First-principles data

Ca3Al3Si2TaO14 (P321, no. 150), cadmium-on-aluminum substitution, 1 in 9
functional: optB88-vdW
remark: doubtful: it includes the strain energy of another functional's geometry
substitution energy: 7.93 eV

UReB4(010) slab (Cmmm, no. 65), 13.9 Å film
functional: PBEsol
work function: 3.19 eV

mcbirneyite (Cu3V2O8), phosphorus-on-oxygen substitution (site 2 of 4), 1 in 16
functional: HSE06
remark: doubtful
substitution energy: 3.81 eV

Hf2ZrNi (P4/mmm, no. 123), palladium-on-nickel substitution, 1 in 8
functional: PBEsol
substitution energy: -0.44 eV

LaNiP (P6_3/mmc, no. 194), selenium-on-phosphorus substitution, 1 in 12
functional: LDA
remark: doubtful: it includes the strain energy of another functional's geometry
substitution energy: -0.13 eV

CaPt3B (P-6m2), neutral N interstitial, 30-atom cell, from the pure elements
functional: PBEsol
formation energy: 1.94 eV

Ga6NP2As3 (Pm, no. 6), indium-on-gallium substitution (site 6 of 6), 1 in 12
functional: LDA
substitution energy: 0.77 eV

InAl3P4 (P-4m2, no. 115), neutral indium vacancy, 64-atom cell
functional: LDA
calculated widest gap near the Fermi level: 1.158 eV
calculated gap between filled and empty levels: 0.000 eV

Y4HfZrO10 (P-1, no. 2), nitrogen-on-oxygen substitution (site 4 of 5), 1 in 20
functional: r2SCAN
net spin moment of the cell: 1 μB
largest spin moment on one atom: 0.715 μB

Ga2Al4N5As (Cm, no. 8), carbon-on-nitrogen substitution (site 2 of 5), 1 in 10
functional: HSEsol
density of states within about 0.4 eV of the Fermi level: 0.017 states/eV per atom

HfTi3VN5 (Cm), neutral H interstitial, 30-atom cell
functional: PBEsol
density of states within about 0.4 eV of the Fermi level: 0.405 states/eV per atom

Ga5Al3P5As3 (P1), Zn substituting for Al (next to 1 As, 1 Ga and 2 P), 1 in 6
functional: r2SCAN
substitution energy: 0.97 eV

Mn4Fe2GeSi (P-4m2, no. 115), gallium-on-germanium substitution, 1 in 4
functional: PBEsol+DMFT
largest lasting moment of a d shell in the paramagnet: 2.427 μB
largest instantaneous moment of a d shell: 2.841 μB

TaPt3Se6Te2 (P3m1, no. 156), gallium-on-platinum substitution (site 1 of 3), 1 in 9
functional: r2SCAN
density of states within about 0.4 eV of the Fermi level: 0.339 states/eV per atom

Ba2SnTe3 (P-3m1)
functional: MACE-MPA-0 (machine-learned potential)
remark: without LO-TO splitting
highest zone-center phonon frequency: 130 cm-1

TaAs (I4_1md, no. 109), niobium-on-tantalum substitution, 1 in 18
functional: rev-vdW-DF2
remark: doubtful: it includes the strain energy of another functional's geometry
substitution energy: -0.33 eV

W2CoPt4Cu (P4/mmm, no. 123)
functional: r2SCAN
density of states within about 0.4 eV of the Fermi level: 0.990 states/eV per atom
largest spin moment on one atom: 1.962 μB
spin polarisation near the Fermi level: 0.41 %

Ti2SSe2Te (Pm, no. 6)
functional: r2SCAN+D3(BJ)
calculated band gap: 0.00 eV

LaAl2Si2 (P-3m1)
functional: r2SCAN+SOC
density of states within about 0.4 eV of the Fermi level: 0.327 states/eV per atom

rock-salt PbPo(001) slab, 13.1 Å film
functional: r2SCAN
electron affinity: 3.57 eV

BaAgBiSe3 (P2_1/m, no. 11), tin-on-bismuth substitution, 1 in 4
functional: PBEsol
remark: doubtful: the moment doesn't fit the electron count, so bands are partly filled on this k-mesh
net spin moment of the cell: 0.627 μB
largest spin moment on one atom: 0.113 μB

NaBa2RuO6 (Fm-3m, no. 225)
functional: SevenNet-l3i5 (machine-learned potential)
lowest optical phonon at the zone centre (negative if imaginary): -40.70 cm⁻¹

KCrS2(10-10) slab (P-3m1, no. 164), 12.4 Å film
functional: LDA
remark: doubtful: it includes the strain energy of another functional's geometry
surface energy: 0.58 J/m2

ErPdSb (F-43m), Ir substituting for Pd, 1 in 8
functional: PBEsol
spin polarisation near the Fermi level: -79.50 %
net spin moment of the cell: 22.23 μB
largest spin moment on one atom: 2.655 μB

NiRh2S4 (I41/amd)
functional: MS-PBEl
density of states within about 0.4 eV of the Fermi level: 0.568 states/eV per atom

SrNiCu2Ga4(10-10) slab (R-3m, no. 166), 5.9 Å film
functional: BEEF-vdW
remark: doubtful: it includes the strain energy of another functional's geometry
surface energy: 0.93 J/m2

SnB4O7 (Pmn21), Ga substituting for B (site 1 of 2), 1 in 16
functional: r2SCAN
calculated widest gap near the Fermi level: 4.026 eV
calculated gap between filled and empty levels: 4.026 eV

Hg2Zn3Se4Te (Cm, no. 8)
functional: r2SCAN
lattice constant a: 7.289 Å
lattice constant b: 4.208 Å
lattice constant c: 17.48 Å

UPb2 (Cmmm)
functional: HLE17
density of states within about 0.2 eV of the Fermi level: 0.879 states/eV per atom
spin polarisation near the Fermi level: 41.88 %
largest spin moment on one atom: 3.217 μB

Zr6GeSb2 (P-62m, no. 189)
functional: r2SCAN
volume: 21.9 Å³/atom

NaNbS6 (Cc, no. 9), chlorine-on-sulfur substitution (site 1 of 6), 1 in 24
functional: HSE06
lattice constant a: 7.593 Å
lattice constant b: 12.99 Å
lattice constant c: 7.343 Å
mean distance from the doped site to its nearest neighbour: 2.596 Å
change in volume per atom: 1.702 %

MnAu2Ag(100) slab (I-4m2, no. 119), 6.0 Å film
functional: r2SCAN
remark: doubtful
spin polarisation near the Fermi level: -19.12 %